Computed values

* gaseous GeCl3(OPh), name: trichloro(phenoxy)germane: G0W0@ωB97X-D3(BJ)//ωB97X-D3(BJ) vertical ionization energy from occupied level 13 (counted from the HOMO, degenerate levels as one) 14.8 eV, vertical ionization energy from occupied level 14 (counted from the HOMO, degenerate levels as one) 15.2 eV, vertical ionization energy from occupied level 15 (counted from the HOMO, degenerate levels as one) 15.2 eV, vertical ionization energy from occupied level 16 (counted from the HOMO, degenerate levels as one) 15.9 eV, vertical ionization energy from occupied level 17 (counted from the HOMO, degenerate levels as one) 16.4 eV, vertical ionization energy from occupied level 18 (counted from the HOMO, degenerate levels as one) 17.4 eV
* Al(acac)I adsorbed on Al-terminated Ni2Al3(10-11), acac: acetylacetonate: r²SCAN+rVV10//rev-vdW-DF2 (remark: the same calculation in rev-vdW-DF2 missed its lab check) ΔE$_{f}$ (vs. Al(s), CH$_{4}$(g), H$_{2}$O(g), HI(g), H$_{2}$(g)) 0.48 eV
* gas-phase abstraction Ru(cod)(CO)3 + NH2 → Ru(cyclo[CH2CH2CHCHCH2CHCHCH])(CO)3 + NH3, cod: 1,5-cyclooctadiene: transition-state theory with Eckart tunneling on ωB97M-V//ωB97X-D3(BJ) (remark: not checked against measurements) log₁₀ of the rate coefficient in cm³ molecule⁻¹ s⁻¹ at 100 °C in the high-pressure limit -15.1, log₁₀ of the rate coefficient in cm³ molecule⁻¹ s⁻¹ at 200 °C in the high-pressure limit -14.8, log₁₀ of the rate coefficient in cm³ molecule⁻¹ s⁻¹ at 300 °C in the high-pressure limit -14.6, log₁₀ of the rate coefficient in cm³ molecule⁻¹ s⁻¹ at 400 °C in the high-pressure limit -14.3
* adsorbed Al(C$_{2}$H$_{5}$)$_{3}$ on the Al-terminated (110) surface of Al$_{3}$Ta at a preadsorbed Al coverage of 17.2 atoms nm⁻², 1.4 nm² of surface per periodic cell: rev-vdW-DF2 (remark: this method missed its lab check on clean surfaces) adsorption energy ΔE$_{ads}$ (exothermic negative) -0.96 eV
* isolated Mg atom on a single MoTe$_{2}$ layer: GGA-PBEsol (remark: the same calculation in r2SCAN+rVV10 missed its lab check on metal adatoms) adsorption energy relative to the free atom (negative = bound) -0.389 eV
* 4H-SiC, complex of substitutional phosphorus on the carbon site and substitutional vanadium on the silicon site, most favourable atomic arrangement for each defect charge: HSE (remark: not checked against measurements) E(+/0) - E$_{VBM}$ 1.54 eV, pressure coefficient of ε(+1/0) − E$_{V}$ 12 meV/GPa, shift per unit pressure of the (+1/0) trap depth measured from the conduction band edge, E$_{C}$ − E$_{T}$ -9 meV/GPa
* OH-terminated Si(111) (one OH per top-layer Si), etch step (*Si)3Si(OH) + HF(g) + HF(g) → (*Si)2SiF(OH) + *SiH + HF(g) (HF breaking the Si-Si back bond, with a second HF as the proton's relay), computational cell spanning 1.15 nm² in the surface plane: transition-state theory on HSE06-D3(BJ)//r²SCAN+rVV10 with a ωB97M-V cluster correction (remark: r2SCAN+rVV10 missed its lab check on barriers) log10 of the forward rate constant (s⁻¹) at 25 °C, starting from the adsorbed reactant -23.1, log10 of the forward rate constant (s⁻¹) at 250 °C, starting from the adsorbed reactant -7.1, log10 of the forward rate constant (s⁻¹) at 600 °C, starting from the adsorbed reactant 1.6
* non-crystalline Ga-Zn oxide of metal composition Ga:Zn = 1:1, Zn atom (bonded to 4 O at 1.92 to 2.08 Å), defect-free, melt-quenched sample 4: LAK on r²SCAN geometries (remark: such values missed their lab check; a learned potential made the glass) nuclear quadrupole coupling constant C_Q of ⁶⁷Zn 23.5 MHz
* non-crystalline Ga-Zn oxide of metal composition Ga:Zn = 1:5, Zn atom (bonded to 4 O; 2.93 Å from the defect) at an O vacancy holding one H (charge +1; as H on metal; the missing O was bonded to 4 Zn; nearest metals Zn at 1.6 Å, Zn at 2.0 Å, Zn at 2.1 Å, Zn at 2.9 Å and Zn at 3.5 Å): HSE06 on r²SCAN geometries (remark: such values missed their lab check; a learned potential made the glass) nuclear quadrupole coupling constant C_Q of ⁶⁷Zn 23.7 MHz
* hydrogen-terminated germanium (111) with one Ge-H bond per top-layer atom, etch step (*Ge)SiBr3 + HCl(g) → *GeH + SiBr3Cl(g) (HCl breaking the last Si-Ge back bond), computational cell spanning 1.25 nm² in the surface plane: rev-vdW-DF2//r²SCAN+rVV10 (remark: not checked against measurements) ΔE$_{ads}$ prior to reaction (< 0 when bound) -0.20 eV, E(separated products) − E(separated reactants) -0.08 eV, energy change on forming the adsorbed products from the separated reactants -0.43 eV, energy required to desorb the volatile reaction product 0.34 eV
* non-crystalline Ga-Zn oxide of metal composition Ga:Zn = 2:1, Ga atom (neighbours O at 1.78, 1.87, 1.87 and 1.94 Å; nearest metal Zn at 2.83 Å; 1.91 Å from the defect) at an O vacancy (charge +2; the missing O was bonded to 3 Ga; nearest metals Ga at 1.7 Å, Ga at 1.9 Å, Ga at 2.5 Å, Ga at 3.3 Å and Zn at 3.3 Å): HSE06 ΔSCF on r²SCAN geometries (remark: not checked against measurements; a learned potential made the glass; includes a lasting rearrangement of the glass; without the cell's charged background, about 0.2 eV higher per unit of positive charge) Ga 2p core-level binding energy shift relative to the Ga average in the defect-free film 0.31 eV
* cubic Cu (space group #225), cleavage fracture on a (100) plane decorated with As_Cu substitutional defects, 1 As per 4 primitive in-plane unit cells (planar density 3.92 × 10¹⁴ cm⁻²), electrically neutral cell, fracture plane between layers initially 1.79 Å apart: PBEsol on rescaled r²SCAN geometries (remark: the same calculation in r2SCAN missed its lab check) relaxed ΔW$_{sep}$ per As atom (bulk-to-surface E$_{seg}$, negative if embrittling) -1.11 eV, relative change in relaxed W$_{sep}$ vs. the pure crystal -19.1 %